r²SCAN predicts that NiRh2 (Immm) has a formation energy of 0.04 eV per atom.
r2SCAN+D4 gives AgTe (No. 113) a formation energy of 0.01 eV per atom.